Formula & Space group & Case & Method & Result \\
\hline
trigonal Cd$_{3}$S$_{2}$Te(11-20) surface & P3m1 & thickness t = 10.7 Å & HISS+SOC & ionization potential 5.99 eV \\
monoclinic AgFe$_{2}$Pd$_{8}$ & C2/m & - & EAM (force field) & bulk modulus K 185 GPa \\
AsP & - & 2D sheet & DFT (PBEsol) & electron affinity 4.04 eV \\
Ba2TiO4 & P21/c & Sb substituting for Ti, 1 in 4 & HSE06 hybrid DFT & calculated widest gap in the density of states around E$_{F}$ 2.020 eV; calculated energy separation between the highest filled and lowest empty states 1.686 eV; net magnetic moment of the simulation cell (spin only) 1 μB; largest local spin magnetic moment μ$_{spin}$ 0.260 μB \\